DFT results

When Mg2CuGaSe4 (Ama2) is calculated with HSE06 hybrid DFT, the heat of formation is -0.98 eV per atom.

We ran MACE-MPA-0 (machine-learned potential) on Co3Ru2 (P4/mmm) and found that its heat of formation is 0.17 eV per atom.

We ran PET-OMat-S (machine-learned potential) on LaRh2ScTe2 (P-4m2, #115) and found that its heat of formation is -1.06 eV per atom.

When CsLaSeTe (R3m, #160) is calculated with r2SCAN meta-GGA, the heat of formation is -1.93 eV per atom.

When Nb2ReS8Zr (P3m1, #156) is calculated with HSE06+D3(BJ) (remark: doubtful: it includes the strain energy of another functional's geometry), the heat of formation is -1.09 eV per atom.

We ran HSE06 hybrid DFT on copper niobate (CuNb2O6) (C2/m, #12) (remark: not the ground state) and found that its heat of formation is -2.26 eV per atom.

In the lab, Cu3Sn (ε) shows a formation enthalpy of -31 kJ/mol (298 K). We ran r2SCAN+SOC on Cu3Sn (I4/mmm, #139) and found that its heat of formation is 0.07 eV per atom.

When OSi3Ti4 (Cmmm, #65) is calculated with BLYP (remark: doubtful: it includes the strain energy of another functional's geometry), the heat of formation is -0.72 eV per atom.

We ran r2SCAN meta-GGA on BiPdSbSn (Pm, #6) (remark: doubtful: it includes the strain energy of another functional's geometry) and found that its heat of formation is 0.01 eV per atom.

We ran rMS-RPBEl on CGe6Si3 (R3m, #160) (remark: doubtful: it includes the strain energy of another functional's geometry) and found that its heat of formation is 0.27 eV per atom.

When HfRh5 (Cmmm) is calculated with r2SCAN meta-GGA, the heat of formation is -0.49 eV per atom.

When Cu2Se3Si (Cc, #9) is calculated with DFT (PBEsol), the heat of formation is -0.28 eV per atom.